In-Ga-O in the amorphous phase (In:Ga at. ratio 1:5), O atom (bonded to 3 Ga; 3.98 Å from the defect) at interstitial H (charge -1; as a hydroxyl; nearest metals Ga at 2.2 Å, Ga at 2.3 Å, In at 2.7 Å, Ga at 3.3 Å and Ga at 3.6 Å); r2SCAN meta-GGA (remark: not checked against measurements; a learned potential made the glass; the structure isn't a minimum in HSE06; it may ionize in a larger cell; metals trap two of the electrons, and in HSE06 such forms are almost never as stable as charge +1; without the cell's charged background, about 0.2 eV higher per unit of positive charge; with the core hole its sign may differ); O 1s BE shift (initial state only) vs. mean O BE of the defect-free film 0.22 eV; O 1s BE shift (initial state only, same atom, defective minus pristine) 0.05 eV
amorphous InGaZnO4 cooled from the melt at 270 K/ps, O atom (bonded to 2 In and 1 Ga; 3.19 Å from the defect) at an O vacancy with one H 2.3 Å away (charge -1; as H on metal; the missing O was bonded to 2 In and 2 Zn; the metals nearest to the vacant site are Zn at 1.6 Å, In at 1.8 Å, Zn at 1.9 Å, In at 2.3 Å and Ga at 3.4 Å); r2SCAN meta-GGA (remark: not checked against measurements; a learned potential made the glass; it may ionize in a larger cell; metals trap two of the electrons, and in HSE06 such forms are almost never as stable as charge +1; without the cell's charged background, about 0.2 eV higher per unit of positive charge; with the core hole its sign may differ); O 1s BE shift (initial state only) vs. mean O BE of the defect-free film -0.73 eV; O 1s BE shift (initial state only, same atom, defective minus pristine) 0.07 eV
amorphous mixed oxide of indium, gallium and zinc in the atomic proportions 10:1:1, O atom (bonded to 2 In and 1 Zn; 3.59 Å from the defect) at an O vacancy with one H 2.3 Å away (charge -1; as H on metal; the missing O was bonded to 3 In; the metals nearest to the vacant site are In at 1.5 Å, In at 1.9 Å, In at 2.3 Å, In at 3.1 Å and In at 3.5 Å); r2SCAN meta-GGA (remark: not checked against measurements; a learned potential made the glass; it may ionize in a larger cell; metals trap two of the electrons, and in HSE06 such forms are almost never as stable as charge +1; without the cell's charged background, about 0.2 eV higher per unit of positive charge; with the core hole its sign may differ); O 1s BE shift (initial state only) vs. mean O BE of the defect-free film -0.64 eV; O 1s BE shift (initial state only, same atom, defective minus pristine) -0.14 eV
amorphous mixed oxide of indium, gallium and zinc in the atomic proportions 1:1:2, O atom (bonded to 1 Ga and 3 Zn; 3.00 Å from the defect) at an O vacancy with one H 3.1 Å away (charge -1; as H on metal; the missing O was bonded to 1 In, 1 Ga and 2 Zn; the metals nearest to the vacant site are In at 1.7 Å, In at 2.1 Å, Zn at 2.2 Å, Ga at 2.7 Å and Zn at 3.2 Å); r2SCAN meta-GGA (remark: not checked against measurements; a learned potential made the glass; metals trap two of the electrons, and in HSE06 such forms are almost never as stable as charge +1; includes a lasting rearrangement of the glass; without the cell's charged background, about 0.2 eV higher per unit of positive charge; with the core hole its sign may differ); O 1s BE shift (initial state only) vs. mean O BE of the defect-free film 0.06 eV; O 1s BE shift (initial state only, same atom, defective minus pristine) 0.15 eV
amorphous In-Ga oxide (In:Ga = 2:1), O atom (bonded to 3 In and 1 Ga; 2.41 Å from the defect) at an O vacancy holding two H (charge 0; as two H on metals; the missing O was bonded to 1 In and 2 Ga; nearest metals Ga at 2.0 Å, Ga at 2.1 Å, In at 2.4 Å, In at 2.9 Å and Ga at 3.6 Å); r2SCAN meta-GGA (remark: not checked against measurements; a learned potential made the glass; with the core hole its sign may differ); O 1s BE shift (initial state only) vs. mean O BE of the defect-free film 0.33 eV; O 1s BE shift (initial state only, same atom, defective minus pristine) -0.26 eV
amorphous mixed oxide of indium, gallium and zinc in the atomic proportions 1:4:1, O atom (bonded to 2 In and 1 Ga; to 3 In and 1 Ga without the defect; 2.58 Å from the defect) at interstitial H (charge -1; as a hydroxyl; nearest metals Ga at 2.5 Å, Zn at 2.7 Å, In at 2.7 Å, Ga at 3.0 Å and In at 3.0 Å); r2SCAN meta-GGA (remark: not checked against measurements; a learned potential made the glass; it may ionize in a larger cell; metals trap two of the electrons, and in HSE06 such forms are almost never as stable as charge +1; includes a lasting rearrangement of the glass; without the cell's charged background, about 0.2 eV higher per unit of positive charge; with the core hole its sign may differ); O 1s BE shift (initial state only) vs. mean O BE of the defect-free film -0.24 eV; O 1s BE shift (initial state only, same atom, defective minus pristine) -0.99 eV
amorphous Ga-Zn oxide (Ga:Zn = 1:5), O atom (bonded to 1 Ga and 3 Zn; 2.83 Å from the defect) at an O vacancy (charge 0; the missing O was bonded to 2 Ga and 1 Zn; nearest metals Ga at 1.5 Å, Ga at 1.5 Å, Zn at 2.1 Å, Zn at 3.0 Å and Zn at 3.4 Å); r2SCAN meta-GGA (remark: not checked against measurements; a learned potential made the glass; with the core hole its sign may differ); O 1s BE shift (initial state only) vs. mean O BE of the defect-free film 0.56 eV; O 1s BE shift (initial state only, same atom, defective minus pristine) 0.13 eV
amorphous In-Ga-Zn oxide (In:Ga:Zn = 1:2:1), O atom (bonded to 1 In and 2 Ga; to 2 In and 1 Ga without the defect; 3.23 Å from the defect) at an O vacancy (charge +2; the missing O was bonded to 2 In, 1 Ga and 1 Zn; nearest metals Ga at 2.1 Å, In at 2.3 Å, Zn at 2.6 Å, In at 3.1 Å and Zn at 3.3 Å); r2SCAN meta-GGA (remark: not checked against measurements; a learned potential made the glass; without the cell's charged background, about 0.2 eV higher per unit of positive charge; with the core hole its sign may differ); O 1s BE shift (initial state only) vs. mean O BE of the defect-free film -0.12 eV; O 1s BE shift (initial state only, same atom, defective minus pristine) -0.30 eV
amorphous mixed oxide of indium, gallium and zinc in the atomic proportions 1:3:2, O atom (bonded to 2 Ga and 1 Zn; 2.66 Å from the defect) at an O vacancy (charge +2; the missing O was bonded to 1 In and 2 Ga; nearest metals In at 2.2 Å, Ga at 2.4 Å, Ga at 2.8 Å, Ga at 2.9 Å and Zn at 3.0 Å); r2SCAN meta-GGA (remark: not checked against measurements; a learned potential made the glass; without the cell's charged background, about 0.2 eV higher per unit of positive charge; with the core hole its sign may differ); O 1s BE shift (initial state only) vs. mean O BE of the defect-free film 0.02 eV; O 1s BE shift (initial state only, same atom, defective minus pristine) -0.12 eV
Ga-Zn-O in the amorphous phase (Ga:Zn at. ratio 2:1), O atom (bonded to 3 Ga; 2.82 Å from the defect) at an O vacancy holding one H (charge -1; as H on metal; the missing O was bonded to 2 Ga and 1 Zn; nearest metals Ga at 1.6 Å, Zn at 1.8 Å, Ga at 3.1 Å, Zn at 3.4 Å and Ga at 3.5 Å); r2SCAN meta-GGA (remark: not checked against measurements; a learned potential made the glass; metals trap two of the electrons; without the cell's charged background, about 0.2 eV higher per unit of positive charge; with the core hole its sign may differ); O 1s BE shift (initial state only) vs. mean O BE of the defect-free film -0.13 eV; O 1s BE shift (initial state only, same atom, defective minus pristine) 0.04 eV
amorphous mixed oxide of indium, gallium and zinc in the atomic proportions 2:1:1, O atom (bonded to 2 In and 2 Ga; 3.92 Å from the defect) at an O vacancy with one H 3.4 Å away (charge -1; as H on metal; the missing O was bonded to 3 In and 1 Zn; the metals nearest to the vacant site are Ga at 1.6 Å, In at 1.7 Å, In at 2.4 Å, Zn at 3.0 Å and In at 3.6 Å); r2SCAN meta-GGA (remark: not checked against measurements; a learned potential made the glass; metals trap two of the electrons, and in HSE06 such forms are almost never as stable as charge +1; without the cell's charged background, about 0.2 eV higher per unit of positive charge; with the core hole its sign may differ); O 1s BE shift (initial state only) vs. mean O BE of the defect-free film 0.30 eV; O 1s BE shift (initial state only, same atom, defective minus pristine) 0.12 eV
In-Ga-O in the amorphous phase (In:Ga at. ratio 1:1), O atom (neighbours Ga at 1.92 Å (which has 4 O), In at 2.15 Å (5 O), In at 2.25 Å (6 O), In at 2.34 Å (6 O); 3.96 Å from the defect) at an O vacancy (charge +2; the missing O was bonded to 1 In and 2 Ga; nearest metals Ga at 2.1 Å, In at 2.3 Å, Ga at 2.4 Å, Ga at 3.0 Å and In at 3.5 Å); r2SCAN meta-GGA (remark: not checked against measurements; a learned potential made the glass; without the cell's charged background, about 0.2 eV higher per unit of positive charge; with the core hole its sign may differ); O 1s BE shift (initial state only) vs. mean O BE of the defect-free film 0.34 eV; O 1s BE shift (initial state only, same atom, defective minus pristine) 1.25 eV
amorphous mixed oxide of indium, gallium and zinc in the atomic proportions 1:3:6, O atom (bonded to 1 In and 3 Zn; 3.54 Å from the defect) at an O vacancy holding two H (charge +2; as one H on metal and a hydroxyl; the missing O was bonded to 1 Ga and 3 Zn; nearest metals Ga at 1.6 Å, Zn at 2.1 Å, Zn at 2.1 Å, Zn at 2.6 Å and In at 3.4 Å); r2SCAN meta-GGA (remark: not checked against measurements; a learned potential made the glass; without the cell's charged background, about 0.2 eV higher per unit of positive charge; with the core hole its sign may differ); O 1s BE shift (initial state only) vs. mean O BE of the defect-free film -0.11 eV; O 1s BE shift (initial state only, same atom, defective minus pristine) 0.14 eV
amorphous-phase In2O3, O vacancy holding one H (charge +1); r2SCAN meta-GGA (remark: not checked against measurements; a learned potential made the glass; without the cell's charged background, about 0.2 eV higher per unit of positive charge; with the core hole its sign may differ; some sites include a lasting rearrangement of the glass); initial-state O 1s ⟨EB(with defect) − EB(without defect)⟩ over the same O atoms within 4 Å of the defect (average of 21 sites) 0.09 eV; initial-state chemical shift of the O 1s binding energy (average for neighbouring O atoms up to 4 Å from the defect, relative to their own defect-free values, lower end of the range over 21 sites) -0.09 eV; initial-state O 1s binding energy shift (averaged over O atoms within 4 Å of the defect, relative to the same atoms in the defect-free structure, maximum of 21 sites) 0.19 eV
amorphous mixed oxide of indium, gallium and zinc in the atomic proportions 2:3:1, O atom (bonded to 1 In, 2 Ga and 1 Zn; 3.55 Å from the defect) at interstitial H (charge +1; as a hydroxyl; nearest metals Ga at 2.3 Å, Zn at 2.5 Å, In at 2.6 Å, Ga at 3.0 Å and In at 3.2 Å); r2SCAN meta-GGA (remark: not checked against measurements; a learned potential made the glass; without the cell's charged background, about 0.2 eV higher per unit of positive charge; with the core hole its sign may differ); O 1s BE shift (initial state only) vs. mean O BE of the defect-free film 0.10 eV; O 1s BE shift (initial state only, same atom, defective minus pristine) -0.14 eV
In-Ga-O in the amorphous phase (In:Ga at. ratio 3:1), O atom (bonded to 1 In and 2 Ga; 3.20 Å from the defect) at interstitial H (charge +1; as a hydroxyl; nearest metals In at 2.6 Å, In at 2.6 Å, In at 2.6 Å, In at 2.8 Å and In at 3.2 Å); r2SCAN meta-GGA (remark: not checked against measurements; a learned potential made the glass; includes a lasting rearrangement of the glass; without the cell's charged background, about 0.2 eV higher per unit of positive charge; with the core hole its sign may differ); O 1s BE shift (initial state only) vs. mean O BE of the defect-free film -0.32 eV; O 1s BE shift (initial state only, same atom, defective minus pristine) 0.05 eV
Ga-Zn-O in the amorphous phase (Ga:Zn at. ratio 1:1), O atom (bonded to 2 Ga and 1 Zn; 2.81 Å from the defect) at an O vacancy holding one H (charge -1; as H on metal; the missing O was bonded to 2 Ga and 1 Zn; nearest metals Ga at 1.7 Å, Ga at 2.0 Å, Zn at 2.2 Å, Ga at 3.6 Å and Ga at 3.6 Å); r2SCAN meta-GGA (remark: not checked against measurements; a learned potential made the glass; metals trap two of the electrons; without the cell's charged background, about 0.2 eV higher per unit of positive charge; with the core hole its sign may differ); O 1s BE shift (initial state only) vs. mean O BE of the defect-free film -0.26 eV; O 1s BE shift (initial state only, same atom, defective minus pristine) 0.01 eV
In-Zn-O in the amorphous phase (In:Zn at. ratio 2:1), O atom (bonded to 3 In and 1 Zn; 3.20 Å from the defect) at an O vacancy with one H 3.1 Å away (charge -1; as H on metal; the missing O was bonded to 3 In; the metals nearest to the vacant site are In at 1.5 Å, In at 2.1 Å, In at 2.4 Å, Zn at 2.4 Å and In at 3.6 Å); r2SCAN meta-GGA (remark: not checked against measurements; a learned potential made the glass; it may ionize in a larger cell; metals trap two of the electrons, and in HSE06 such forms are almost never as stable as charge +1; includes a lasting rearrangement of the glass; without the cell's charged background, about 0.2 eV higher per unit of positive charge; with the core hole its sign may differ); O 1s BE shift (initial state only) vs. mean O BE of the defect-free film -0.01 eV; O 1s BE shift (initial state only, same atom, defective minus pristine) 0.20 eV
amorphous In-Ga-Zn oxide (In:Ga:Zn = 2:1:3), O atom (bonded to 2 In and 1 Zn; 2.46 Å from the defect) at an O vacancy with two H 3.6 and 3.9 Å away (charge +2; as one H on metal and a hydroxyl; the missing O was bonded to 1 In and 3 Zn; the metals nearest to the vacant site are Zn at 1.7 Å, Zn at 2.2 Å, Zn at 2.2 Å, In at 2.5 Å and Zn at 3.0 Å); r2SCAN meta-GGA (remark: not checked against measurements; a learned potential made the glass; without the cell's charged background, about 0.2 eV higher per unit of positive charge; with the core hole its sign may differ); O 1s BE shift (initial state only) vs. mean O BE of the defect-free film -0.18 eV; O 1s BE shift (initial state only, same atom, defective minus pristine) 0.37 eV
amorphous In-Ga-Zn oxide (In:Ga:Zn = 4:1:1), O atom (bonded to 2 In and 2 Ga; 2.57 Å from the defect) at an O vacancy holding one H (charge +1; as H on metal; the missing O was bonded to 3 In; nearest metals In at 2.1 Å, In at 2.3 Å, In at 2.5 Å, In at 3.1 Å and In at 3.2 Å); r2SCAN meta-GGA (remark: not checked against measurements; a learned potential made the glass; without the cell's charged background, about 0.2 eV higher per unit of positive charge; with the core hole its sign may differ); O 1s BE shift (initial state only) vs. mean O BE of the defect-free film 0.12 eV; O 1s BE shift (initial state only, same atom, defective minus pristine) 0.28 eV
amorphous mixed oxide of indium, gallium and zinc in the atomic proportions 5:1:3, O atom (bonded to 1 In, 1 Ga and 1 Zn; 2.74 Å from the defect) at an O vacancy holding one H (charge -1; as H on metal; the missing O was bonded to 1 In, 1 Ga and 1 Zn; nearest metals Zn at 1.5 Å, In at 2.1 Å, Ga at 2.5 Å, Zn at 3.3 Å and Zn at 3.4 Å); r2SCAN meta-GGA (remark: not checked against measurements; a learned potential made the glass; it may ionize in a larger cell; metals trap two of the electrons, and in HSE06 such forms are almost never as stable as charge +1; without the cell's charged background, about 0.2 eV higher per unit of positive charge; with the core hole its sign may differ); O 1s BE shift (initial state only) vs. mean O BE of the defect-free film -0.34 eV; O 1s BE shift (initial state only, same atom, defective minus pristine) -0.10 eV
amorphous Ga-Zn oxide (Ga:Zn = 5:1), O atom (bonded to 2 Ga and 1 Zn; 3.95 Å from the defect) at an O vacancy (charge +2; the missing O was bonded to 2 Ga and 2 Zn; nearest metals Ga at 2.2 Å, Ga at 2.4 Å, Zn at 2.5 Å, Zn at 2.8 Å and Ga at 3.4 Å); r2SCAN meta-GGA (remark: not checked against measurements; a learned potential made the glass; without the cell's charged background, about 0.2 eV higher per unit of positive charge; with the core hole its sign may differ); O 1s BE shift (initial state only) vs. mean O BE of the defect-free film 0.07 eV; O 1s BE shift (initial state only, same atom, defective minus pristine) 0.47 eV
amorphous mixed oxide of indium, gallium and zinc in the atomic proportions 1:1:4, O atom (bonded to 4 Zn; 3.71 Å from the defect) at an O vacancy holding one H (charge -1; as H on metal; the missing O was bonded to 1 Ga and 2 Zn; nearest metals Ga at 1.6 Å, Zn at 1.7 Å, Zn at 2.3 Å, Zn at 3.1 Å and Zn at 3.2 Å); r2SCAN meta-GGA (remark: not checked against measurements; a learned potential made the glass; metals trap two of the electrons, and in HSE06 such forms are almost never as stable as charge +1; without the cell's charged background, about 0.2 eV higher per unit of positive charge; with the core hole its sign may differ); O 1s BE shift (initial state only) vs. mean O BE of the defect-free film 0.17 eV; O 1s BE shift (initial state only, same atom, defective minus pristine) -0.04 eV
amorphous mixed oxide of indium, gallium and zinc in the atomic proportions 3:2:1, O atom (bonded to 3 In and 1 Ga; 3.08 Å from the defect) at an O vacancy with one H 2.3 Å away (charge -1; as H on metal; the missing O was bonded to 2 In and 2 Ga; the metals nearest to the vacant site are In at 1.8 Å, Ga at 2.2 Å, In at 2.4 Å, Ga at 2.4 Å and In at 2.8 Å); r2SCAN meta-GGA (remark: not checked against measurements; a learned potential made the glass; metals trap two of the electrons, and in HSE06 such forms are almost never as stable as charge +1; without the cell's charged background, about 0.2 eV higher per unit of positive charge; with the core hole its sign may differ); O 1s BE shift (initial state only) vs. mean O BE of the defect-free film 0.20 eV; O 1s BE shift (initial state only, same atom, defective minus pristine) 0.12 eV